Cs-Al-Bi compound Cs₂AlBi₂ in #62 by r2SCAN+rVV10 → V/N 45 Å3/atom
CaNiH3 in Pm-3m by r2SCAN, for the best-conducting or the mean polarisation → lowest plasmon energy ħω_p (highest-conductivity or averaged polarization) 1.96 eV
LaPtSb in F-43m by r²SCAN → shear modulus of elasticity 28 GPa, Young's modulus E 75 GPa
sodium copper titanium oxide (Na₂CuTiO₄) in #2 by r2SCAN+U, with HSE06's ε∞ → static dielectric constant ε_0 22
In4Se3 in Pnnm, temperature: 600, bands: hse06, carriers: electrons, doping: 19 by AMSET without the carriers' screening of phonons (r2SCAN's bands fitted to HSE06's, with spin-orbit coupling) → AMSET electron drift mobility at T = 600 K 94 cm2/V·s, μ_e (AMSET, 600 K, second-best axis) 95 cm2/V·s, fraction of electron scattering due to polar phonons in the pure crystal at 600 K 98 %, polar optical phonon scattering rate of electrons in the pure crystal at 600 K 100.3 per ps, electron drift mobility μ computed using AMSET at a carrier density of 10¹⁹ cm⁻³ and 600 K 91 cm2/V·s, electrical conductivity at an electron concentration of 10¹⁹ cm⁻³ and 600 K (AMSET) 146 S/cm
Y₅N₃F₄ in #166 by r2SCAN+D4, from the optical spectrum → ħω_p (Drude) 3.88 eV
Be₂SeS in #122 by HSE06 → calculated energy gap 3.7 eV
Sr₂ZrTi(BO₃)₄ in #148 by r²SCAN → E_f -3.1 eV/atom
HgIn2Se2 in P-6m2 by r2SCAN with independent particles and HSE06's gap, at long wavelengths → static birefringence Δn (IPA) 0.271, independent-particle refractive index in the long-wavelength limit 2.77
LaPt₂B₂C in #139 by r²SCAN → V/N 14 Å3/atom
SnGeO4 in P2/c by r²SCAN → shear modulus of elasticity 112 GPa, Young's modulus E 290 GPa
MgInAlS4 in Imma by r²SCAN → net magnetic moment μ 0.0 μ_B/atom